Calculated properties

crystal; symmetry; case; functional; result
Sc5W2C7; C2/m; -; r²SCAN+rVV10; volume 11.7 Å³/atom
ScC(111); Pnma; -; r2SCAN; surface energy 1.80 J/m2
Zr2AlC MAX phase; P63/mmc; -; r2SCAN; bulk modulus 132 GPa
YCu4Al8; I4/mmm; -; r2SCAN; volume 15.0 Å³/atom
C4H10ONBr; P21/c; -; r²SCAN+rVV10; bulk modulus 16 GPa
Ca3Co2Ge3O12; Ia-3d; -; r²SCAN+U; magnetic moment 0.00 μB/atom
BiInS(100); C2/m; -; band alignment in G0W0 (on r²SCAN's bands); "ionisation energy by G0W0 5.39 eV; electron affinity by G0W0 4.52 eV; barrier for holes from CdTe by G0W0 at the most stable face -0.90 eV; limiting barrier from CdTe by G0W0 -0.90 eV; barrier for electrons from CdTe by G0W0 at the most stable face -0.03 eV"
Cu2Zn(01-11); P-3m1; -; r²SCAN+rVV10; work function 4.86 eV
Ca5Ga6O14; Cmc21; H_i defect; derived from HSE06, and from the study of a defect (r²SCAN, against HSE06's band edges); formation energy of H⁺ at hydrogen's donor level 1.47 eV
KCo2In9; P6/mmm; -; r²SCAN+rVV10; "shear modulus 37 GPa; Young's modulus 92 GPa"
Cr4Re(312); I4/m; -; r2SCAN; surface energy 3.03 J/m2
Pb2MgO5; Cmcm; -; r2SCAN; formation energy -1.43 eV/atom